1. Ni6In2SnSb [P2], Al substituting for In (site 2 of 2), 1 in 6: r2SCAN+rVV10+SOC near-Fermi-level density of states (DOS, window half-width ≈ 0.4 eV) 0.591 states/eV per atom
2. HfTiAl4 [F-43m], Zn substituting for Al, 1 in 32: r2SCAN near-Fermi-level density of states (DOS, window half-width ≈ 0.4 eV) 0.369 states/eV per atom
3. NiAl2O4 [I41/amd], P substituting for O, 1 in 16: HSE06 near-Fermi-level density of states (DOS, window half-width ≈ 0.4 eV) 0.004 states/eV per atom, net spin magnetisation per cell 5 Bohr magnetons, maximum site-projected spin moment 1.734 Bohr magnetons
4. RuO2 [P42/mnm], Na substituting for Ru, 1 in 8: HSE06 near-Fermi-level density of states (DOS, window half-width ≈ 0.4 eV) 0.260 states/eV per atom
5. BaSn4Sb2 [R-3m]: optB86b-vdW (remark: doubtful) near-Fermi-level density of states (DOS, window half-width ≈ 0.4 eV) 0.547 states/eV per atom
6. ScAgGa [P31m], neutral Ga vacancy, 27-atom cell: PBEsol near-Fermi-level density of states (DOS, window half-width ≈ 0.4 eV) 0.592 states/eV per atom
7. RuPtO4 [I41md], neutral vacant Pt site, 24-atom simulation cell: HSE06 near-Fermi-level density of states (DOS, window half-width ≈ 0.4 eV) 0.261 states/eV per atom
8. Ti2MnFePt2Ga2 [P-4m2], Cr substitutional on Mn, 1 in every 4 substituted: PBEsol near-Fermi-level density of states (DOS, window half-width ≈ 0.4 eV) 0.456 states/eV per atom, spin polarisation of the electronic states near the Fermi level 22.57 %, net spin magnetisation per cell 3.163 Bohr magnetons, maximum site-projected spin moment 1.243 Bohr magnetons
9. Sc3ZrSn2N2 [P3m1], Mo substitutional on Zr, 1 in every 4 substituted: r2SCAN+SOC near-Fermi-level density of states (DOS, window half-width ≈ 0.4 eV) 0.382 states/eV per atom
10. LaPt2Zn2 [P4/mmm]: HSE06 near-Fermi-level density of states (DOS, window half-width ≈ 0.4 eV) 0.383 states/eV per atom
11. Y2Ru3Co [R-3m], Hf substitutional on Y, x_Hf = 25%: WC near-Fermi-level density of states (DOS, window half-width ≈ 0.4 eV) 1.134 states/eV per atom, spin polarisation of the electronic states near the Fermi level -16.58 %, net spin magnetisation per cell 1.222 Bohr magnetons, maximum site-projected spin moment 0.820 Bohr magnetons
12. Ca4Ni [R-3m], Cu substitutional on Ni, 1 in every 7 substituted: LDA near-Fermi-level density of states (DOS, window half-width ≈ 0.4 eV) 0.739 states/eV per atom
13. β-diniobium carbide [P-31m], Bi substitutional on Nb, 1 in every 18 substituted: v2-sregTM near-Fermi-level density of states (DOS, window half-width ≈ 0.4 eV) 0.485 states/eV per atom
14. Pd9Au2Zn [P4/mmm], neutral N interstitial, 24-atom simulation cell: r2SCAN (remark: doubtful) near-Fermi-level density of states (DOS, window half-width ≈ 0.4 eV) 0.793 states/eV per atom
15. WAl3 [Pmm2], neutral W-on-Al antisite (site 2 of 3), 32-atom simulation cell: r2SCAN near-Fermi-level density of states (DOS, window half-width ≈ 0.4 eV) 0.348 states/eV per atom
16. Ba5Al5Si [P-6m2], Sr substituting for Ba (5-fold site), 1 in 15: r2SCAN near-Fermi-level density of states (DOS, window half-width ≈ 0.4 eV) 0.412 states/eV per atom
17. MgAu6Zn5 [Immm]: BEEF-vdW near-Fermi-level density of states (DOS, window half-width ≈ 0.4 eV) 0.232 states/eV per atom
18. ZrCuAl [P-6m2], (11-20) surface, film thickness 8.4 Å: r2SCAN near-Fermi-level density of states (DOS, window half-width ≈ 0.4 eV) 0.803 states/eV per atom
19. PtSTe [Pm]: rVV10 near-Fermi-level density of states (DOS, window half-width ≈ 0.4 eV) 0.366 states/eV per atom
20. Ti9InPd17 [I4mm]: PBEsol near-Fermi-level density of states (DOS, window half-width ≈ 0.4 eV) 0.592 states/eV per atom
21. YScZnIn [F-43m]: r2SCAN+SOC near-Fermi-level density of states (DOS, window half-width ≈ 0.4 eV) 0.641 states/eV per atom
22. Y2Pd9Te [P4/mmm], Sc substituting for Y, 1 in 4: HISS near-Fermi-level density of states (DOS, window half-width ≈ 0.4 eV) 0.269 states/eV per atom
23. A15 Nb3Au, vanadium substitutional on Nb, x_V = 4.17%: PBEsol near-Fermi-level density of states (DOS, window half-width ≈ 0.4 eV) 1.165 states/eV per atom, spin polarisation of the electronic states near the Fermi level 0.78 %, net spin magnetisation per cell 1.117 Bohr magnetons, maximum site-projected spin moment 0.524 Bohr magnetons
24. Ca4Ag3Ge [R-3m], neutral Ag-on-Ge antisite, 32-atom simulation cell: r2SCAN near-Fermi-level density of states (DOS, window half-width ≈ 0.4 eV) 0.452 states/eV per atom
25. Ti3ZnN [P63/mmc], neutral vacant Ti site, 30-atom simulation cell: HSE12s near-Fermi-level density of states (DOS, window half-width ≈ 0.4 eV) 0.421 states/eV per atom
26. WVS3Se [P3m1], I substitutional on S (site 1 of 6), 1 in every 18 substituted: HSE06+D3(BJ) (remark: doubtful: the cell isn't fully relaxed) near-Fermi-level density of states (DOS, window half-width ≈ 0.4 eV) 0.183 states/eV per atom, spin polarisation of the electronic states near the Fermi level -18.80 %, net spin magnetisation per cell 6.016 Bohr magnetons, maximum site-projected spin moment 1.176 Bohr magnetons
27. Ti8N4O [P-4m2], P substitutional on N (site 2 of 3), 1 in every 8 substituted: HSE06 near-Fermi-level density of states (DOS, window half-width ≈ 0.4 eV) 0.432 states/eV per atom
28. IrAl6Si2 [P31m], Ag substituting for Ir, 1 in 6: HSE06 (remark: doubtful) near-Fermi-level density of states (DOS, window half-width ≈ 0.4 eV) 0.225 states/eV per atom
29. HfCuGeSi [P4/nmm], neutral Hf self-interstitial, 32-atom simulation cell: PBEsol near-Fermi-level density of states (DOS, window half-width ≈ 0.4 eV) 0.268 states/eV per atom
30. L10 NiFe: AM05 near-Fermi-level density of states (DOS, window half-width ≈ 0.4 eV) 0.827 states/eV per atom, spin polarisation of the electronic states near the Fermi level -37.37 %, maximum site-projected spin moment 2.638 Bohr magnetons; vs observed: Fe0.5Ni0.5 (alloy, Fm-3m): ordered moment = 2.6 μB (for Fe, neutron diffraction and magnetometry)
31. famatinite (Cu3SbS4), Si substitutional on S, 1 in every 16 substituted: HSE06 near-Fermi-level density of states (DOS, window half-width ≈ 0.4 eV) 0.118 states/eV per atom
32. Ru4Rh5 [I4/mmm], Pd substitutional on Rh (next to 8 Rh and 4 Ru), 1 in every 15 substituted: PBEsol near-Fermi-level density of states (DOS, window half-width ≈ 0.4 eV) 0.985 states/eV per atom